{"formula": "TiCoIrAl", "sg": "P4222", "case": "using the TiCoNiAl cell parameters", "xc": "PBEsol+SOC", "electronic DOS in a window of about ±0.4 eV centered on the Fermi energy [states/eV per atom]": 0.606, "maximum site-projected spin moment [μ_B]": 0.730, "maximum on-site orbital magnetic moment (absolute value) [μ_B]": 0.013}
{"formula": "Ti4Te5S3", "sg": "Cm", "case": "on the lattice of Hf4Te5S3", "xc": "TM", "remark": "doubtful: the average over energy may be far from the value at the Fermi level itself, and can even change the other way", "electronic DOS in a window of about ±0.4 eV centered on the Fermi energy [states/eV per atom]": 0.453}
{"formula": "HfZr5C3N3", "sg": "Cm", "case": "-2.4% (001) biaxial strain", "xc": "PBEsol", "electronic DOS in a window of about ±0.4 eV centered on the Fermi energy [states/eV per atom]": 0.300, "strain energy per atom [meV atom⁻¹]": 23.66, "average in-plane stress (tensile positive) [GPa]": -13.40}
{"formula": "Nb2MoWS6Se2", "sg": "P1", "xc": "GFN1-xTB (tight binding)", "electronic DOS in a window of about ±0.4 eV centered on the Fermi energy [states/eV per atom]": 0.603}
{"formula": "RuCo2Ni2Si10", "sg": "R3m", "case": "uniaxial strain ε = +2.4% along [0001]", "xc": "PBEsol", "electronic DOS in a window of about ±0.4 eV centered on the Fermi energy [states/eV per atom]": 0.269, "strain energy per atom [meV atom⁻¹]": 5.339, "longitudinal stress in uniaxial tension (+) or compression (−) [GPa]": 5.667}
{"formula": "Ag2CuAu9", "sg": "C2/m", "case": "-0.75% (100) biaxial strain", "xc": "r2SCAN", "electronic DOS in a window of about ±0.4 eV centered on the Fermi energy [states/eV per atom]": 0.263, "strain energy per atom [meV atom⁻¹]": 1.127, "average in-plane stress (tensile positive) [GPa]": -1.407}
{"formula": "Tl2SbBi", "sg": "Ima2", "xc": "r2SCAN", "electronic DOS in a window of about ±0.4 eV centered on the Fermi energy [states/eV per atom]": 0.184, "E − E(P-4m2 ordering) [meV atom⁻¹]": 0.321}
{"formula": "SrCuO6I", "sg": "P-31c", "case": "-3% (0001) biaxial strain", "xc": "LDA", "remark": "doubtful: the average over energy may be far from the value at the Fermi level itself, and can even change the other way", "electronic DOS in a window of about ±0.4 eV centered on the Fermi energy [states/eV per atom]": 0.564}
{"formula": "Ca2NiSi3", "sg": "P-62m", "xc": "PBEsol", "electronic DOS in a window of about ±0.4 eV centered on the Fermi energy [states/eV per atom]": 0.373}
{"formula": "FeSe2I", "sg": "C2/m", "xc": "r2SCAN", "electronic DOS in a window of about ±0.4 eV centered on the Fermi energy [states/eV per atom]": 0.612, "maximum site-projected spin moment [μ_B]": 1.710}
{"formula": "La4AgS7", "sg": "C2/m", "xc": "r2SCAN", "electronic DOS in a window of about ±0.4 eV centered on the Fermi energy [states/eV per atom]": 0.057}
{"formula": "YCoNi3Sn6", "sg": "Cm", "case": "-3% biaxial strain in (001), no Poisson relaxation", "xc": "TM", "electronic DOS in a window of about ±0.4 eV centered on the Fermi energy [states/eV per atom]": 0.521}
{"formula": "Mn5FeCo6", "sg": "Cmmm", "xc": "r2SCAN", "electronic DOS in a window of about ±0.4 eV centered on the Fermi energy [states/eV per atom]": 0.757, "maximum site-projected spin moment [μ_B]": 3.146}
{"formula": "BaSrMg5Ag5", "sg": "Pmmm", "xc": "r2SCAN", "electronic DOS in a window of about ±0.4 eV centered on the Fermi energy [states/eV per atom]": 0.496}
{"formula": "GeSi4C2", "sg": "R3m", "case": "+1.5% biaxial strain in the (0001) plane", "xc": "HSE06", "electronic DOS in a window of about ±0.4 eV centered on the Fermi energy [states/eV per atom]": 0.106, "average in-plane stress (tensile positive) [GPa]": 2.878}
{"formula": "rhenium ditelluride", "sg": "Pa-3", "xc": "r²SCAN+rVV10", "electronic DOS in a window of about ±0.4 eV centered on the Fermi energy [states/eV per atom]": 1.048, "energy difference ΔE with respect to the trigonal prismatic 2H phase [meV atom⁻¹]": 27.82}